Calculated properties

Calculations on Magnéli phase V5O9 [#2] with r2SCAN+U yield a ΔV/V0 on Li insertion of 2.8 %, a mean lithium intercalation potential of 1.99 V, a decomposition energy after filling with lithium (negative if stable) of 54 meV/atom, a lithium uptake in atoms per formula unit of 1 and an average binding energy Eb of Li inserted into the lattice voids of 1.99 eV. Calculations on K3V3O8 [P-3m1] with r2SCAN+U yield a ΔV/V0 on Li insertion of 2.7 %, a mean lithium intercalation potential of 1.17 V, a decomposition energy after filling with lithium (negative if stable) of 58 meV/atom, a lithium uptake in atoms per formula unit of 1 and an average binding energy Eb of Li inserted into the lattice voids of 1.17 eV. With r2SCAN+U, we obtain for Ni2V2O7 (nickel vanadium oxide) [#14] a ΔV/V0 on Li insertion of 2.6 %, a mean lithium intercalation potential of 1.97 V, a decomposition energy after filling with lithium (negative if stable) of 87 meV/atom, a lithium uptake in atoms per formula unit of 1 and an average binding energy Eb of Li inserted into the lattice voids of 1.97 eV. With r2SCAN+U, we obtain for V9O22 (vanadium oxide) [#2] a ΔV/V0 on Li insertion of -0.1 %, a mean lithium intercalation potential of 4.00 V, a decomposition energy after filling with lithium (negative if stable) of 24 meV/atom, a lithium uptake in atoms per formula unit of 0.5, an average binding energy Eb of Li inserted into the lattice voids of 4.00 eV and a Li insertion capacity of 16 mAh/g. Calculations on ferberite (WFeO4) [#13] with r2SCAN+U yield a ΔV/V0 on Li insertion of 20.6 %, a mean lithium intercalation potential of 1.51 V, a decomposition energy after filling with lithium (negative if stable) of 102 meV/atom, a lithium uptake in atoms per formula unit of 1 and an average binding energy Eb of Li inserted into the lattice voids of 1.51 eV. Calculations on KCrUO6(NO3) [P21/c] with r²SCAN yield a ΔV/V0 on Li insertion of 0.5 %, a mean lithium intercalation potential of 2.75 V, an average binding energy Eb of Li inserted into the lattice voids of 2.75 eV, a lithium uptake in atoms per formula unit of 1 and a decomposition energy after filling with lithium (negative if stable) of 69 meV/atom. Calculations on tetragonal MoBaO4 with r2SCAN+U yield a ΔV/V0 on Li insertion of 2.6 %, a mean lithium intercalation potential of 1.27 V, a decomposition energy after filling with lithium (negative if stable) of 83 meV/atom, a lithium uptake in atoms per formula unit of 1 and an average binding energy Eb of Li inserted into the lattice voids of 1.27 eV. With r2SCAN+U, we obtain for Rb2V3O8 (rubidium vanadium oxide) [#100] a ΔV/V0 on Li insertion of 0.5 %, a mean lithium intercalation potential of 1.64 V, a decomposition energy after filling with lithium (negative if stable) of 98 meV/atom, a lithium uptake in atoms per formula unit of 2 and an average binding energy Eb of Li inserted into the lattice voids of 1.64 eV. With r²SCAN, we obtain for K2U7O22 (potassium uranium oxide) [#55] a ΔV/V0 on Li insertion of -0.1 %, a mean lithium intercalation potential of 2.78 V, an average binding energy Eb of Li inserted into the lattice voids of 2.78 eV, a lithium uptake in atoms per formula unit of 1 and a decomposition energy after filling with lithium (negative if stable) of 22 meV/atom. With r²SCAN, we obtain for KU3O9 (potassium uranium oxide) [#191] a ΔV/V0 on Li insertion of 4.1 %, a mean lithium intercalation potential of 2.57 V, an average binding energy Eb of Li inserted into the lattice voids of 2.57 eV, a lithium uptake in atoms per formula unit of 1 and a decomposition energy after filling with lithium (negative if stable) of 65 meV/atom.